Calculated properties

Formula	Space group	Case	Method	Remark	Result	experiment
uranium platinum arsenide (UPtAs<sub>2</sub>)	P4/nmm	-	optB88-vdW	-	density of states within about 0.2 eV of the Fermi level 1.275 states/eV per atom; spin polarisation near the Fermi level 70.15 %; largest spin moment on one atom 1.161 μB	-
RhNi<sub>6</sub>Cu<sub>5</sub> intermetallic	Immm	-	SevenNet-l3i5 (machine-learned potential)	without LO-TO splitting	top optical phonon 272 cm-1	-
sodium yttrium cobalt oxide (NaYCo<sub>4</sub>O<sub>8</sub>)	F-43m	biaxial ε<sub>∥</sub> = -3%, (001) plane	r2SCAN	doubtful	hole mass (harmonic mean over directions) 7.242 m_e	-
CsSrSb	P63/mmc	-	MACE-MPA-0 (machine-learned potential)	-	lowest optical phonon at the zone centre (negative if imaginary) 20.09 cm⁻¹	-
Hf4SnS7Se3	P3m1	+2.4% uniaxial strain along [11-20], other dimensions held	vdW-DF3-opt1	-	computed band gap 0.41 eV	-
ReFe<sub>2</sub>Al intermetallic	F-43m	-	r2SCAN	-	net moment 1.21 μB/atom	-
molybdenum tungsten germanide (Mo<sub>2</sub>WGe<sub>2</sub>)	P4/mbm	-	SOGGA	-	energy of formation 0.07 eV/atom	-
Fe<sub>2</sub>Co<sub>3</sub> intermetallic	P3m1	uniaxially strained by -1% along [0001]	BLYP	-	density of states within about 0.2 eV of the Fermi level 1.379 states/eV per atom; spin polarisation near the Fermi level -12.19 %; largest spin moment on one atom 2.194 μB	-
hafnium germanide (Hf<sub>5</sub>Ge<sub>3</sub>)	P6<sub>3</sub>/mcm	biaxial ε<sub>∥</sub> = -0.5%, (0001) plane	PBEsol	-	density of states within about 0.4 eV of the Fermi level 0.494 states/eV per atom; energy relative to the unstrained cell 1.161 meV/atom; mean in-plane stress, positive in tension -1.858 GPa	-
calcium manganese oxide (CaMn<sub>7</sub>O<sub>12</sub>)	Im-3	-	WC	not the ground state; doubtful: it includes the strain energy of another functional's geometry	energy of formation -1.88 eV/atom	-
C<sub>12</sub>H<sub>8</sub>N<sub>2</sub>Te<sub>4</sub>	P-1	+2% biaxial strain in (001), no Poisson relaxation	MS0	-	density of states within about 0.4 eV of the Fermi level 0.082 states/eV per atom	-
chromium dinitride	P-6m2	-	SCAN	-	volume 7.8 Å³/atom	-
niobium cobalt nickel silicide (Nb<sub>3</sub>Co<sub>2</sub>NiSi<sub>3</sub>)	P3m1	uniaxially strained by -1% along [0001]	LDA	-	computed band gap 0.00 eV	-
Hf<sub>4</sub>Mn<sub>2</sub>Fe<sub>3</sub>Co<sub>3</sub> intermetallic	R-3m	-	PBEsol	-	Poisson's ratio (Hill average) 0.294; longitudinal speed of sound in a polycrystal 5.048 km/s; transverse speed of sound in a polycrystal 2.728 km/s; elastic Debye temperature 381.9 K	-
hcp Ru	P63/mmc	-	HSE06	-	density of states within about 0.2 eV of the Fermi level 0.597 states/eV per atom; mean Fermi velocity 9.110 10⁵ m/s	-
CuAuInSn<sub>2</sub> intermetallic	P3m1	-	TM	-	volume 21.7 Å³/atom	-
CrSn<sub>2</sub> intermetallic	P6<sub>2</sub>22	biaxial ε<sub>∥</sub> = +1.5%, (0001) plane	SevenNet-0 (machine-learned potential)	-	energy relative to the unstrained cell 1.869 meV/atom; mean in-plane stress, positive in tension 0.858 GPa	-
Fe5B2Si	I4/mcm	-	PBEsol+DMFT	-	largest lasting moment of a d shell in the paramagnet 0.953 μB; largest instantaneous moment of a d shell 1.940 μB; mass enhancement of the quasiparticles 2.274	-
Y<sub>2</sub>Al<sub>3</sub> intermetallic	Cmcm	-	PET-OMat-S (machine-learned potential)	-	shear modulus (Hill average) 37.92 GPa; Young's modulus (Hill average) 93.53 GPa; Poisson's ratio (Hill average) 0.233; longitudinal speed of sound in a polycrystal 5.341 km/s; transverse speed of sound in a polycrystal 3.150 km/s; elastic Debye temperature 368.1 K	-
PdNiIn2Bi	P3m1	-	rSCAN	-	density of states within about 0.2 eV of the Fermi level 0.488 states/eV per atom	-
kesterite-type copper zinc tin selenide	-	-	PET-MAD-S 1.6 (machine-learned potential)	-	energy of formation -0.48 eV/atom	formation enthalpy = -391.91 kJ/mol (298 K, calorimetry from elements)
CsGeSbI6	P-31m	-	PET-OMAD-S+D3(BJ) (machine-learned potential)	-	energy of formation -0.88 eV/atom	-
Co3Ga2	P4/mmm	-	r2SCAN	doubtful	density of states within about 0.2 eV of the Fermi level 0.537 states/eV per atom; spin polarisation near the Fermi level -37.59 %; largest spin moment on one atom 2.119 μB	-
rubidium magnesium zinc arsenide (RbMg<sub>2</sub>Zn<sub>2</sub>As<sub>3</sub>)	P-4m2	-	r2SCAN	-	lattice constant a 4.279 Å; lattice constant c 10.49 Å; density 4.231 g/cm³; mean distance to the nearest neighbour 2.704 Å	-
MnCo<sub>3</sub>Al<sub>2</sub>Ga<sub>2</sub> intermetallic	P4mm	-	MACE-MPA-0 (machine-learned potential)	-	energy of formation -0.40 eV/atom	-
Cd<sub>2</sub>Al<sub>2</sub>Se<sub>3</sub>Te<sub>2</sub>	P-3m1	-	rev-vdW-DF2	-	energy of formation -0.54 eV/atom	-
iron carbide (Fe<sub>3</sub>C<sub>2</sub>)	Cmcm	-	PBEsol	-	volume 8.3 Å³/atom	-
Hf<sub>3</sub>W<sub>2</sub>C<sub>2</sub>N<sub>3</sub>	R3m	-	MACE-MPA-0 (machine-learned potential)	-	energy of formation -0.99 eV/atom	-
LuFeZn<sub>4</sub> intermetallic	F-43m	-	PET-OMat-S (machine-learned potential)	-	longitudinal speed of sound in a polycrystal 4.208 km/s; transverse speed of sound in a polycrystal 2.367 km/s; elastic Debye temperature 314.6 K	-
Pt<sub>5</sub>Cu intermetallic	P-62m	sheared by +5.4% between the [0001] and [1-100] axes	r²SCAN+SOC	-	density of states within about 0.2 eV of the Fermi level 1.463 states/eV per atom	-
LiBa2AgP2	P-6m2	-	r2SCAN	-	hole mass (harmonic mean over directions) 0.179 m_e; shear modulus (Hill average) 33.55 GPa; Young's modulus (Hill average) 81.83 GPa; elastic constant C11 102.3 GPa; elastic constant C12 26.61 GPa	-
CoCu<sub>3</sub> intermetallic	Cmmm	-	r2SCAN	-	density of states within about 0.2 eV of the Fermi level 0.434 states/eV per atom; mean Fermi velocity 5.006 10⁵ m/s; spin polarisation near the Fermi level -37.55 %; shear modulus (Hill average) 59.02 GPa; Young's modulus (Hill average) 158.1 GPa; largest spin moment on one atom 1.962 μB	-